Calculated properties

According to r²SCAN, Zr3GeO (Cmcm) has an intrinsic (phonon-limited) resistivity along the easy transport direction at 300 K of 29.34 μΩ-cm.

According to r²SCAN, CaCu5-type Cu5Y (P6/mmm) (spin-orbit: if heavy) has an intrinsic (phonon-limited) resistivity along the easy transport direction at 300 K of 5.48 μΩ-cm, a resistivity anisotropy ρ_max/ρ_min of 2.19, a ρph(77 K) from Ziman's formula (r2SCAN, with any SOC correction) of 1.50 μΩ-cm, a temperature coefficient of the phonon-limited resistivity at 300 K (r2SCAN, with any spin-orbit correction) of 0.355 % per K, a Drude relaxation time at 300 K (r2SCAN, with any spin-orbit correction) of 15.4 fs and an unscreened plasma frequency (r2SCAN, spin-orbit corrected where applicable) of 6.08 eV.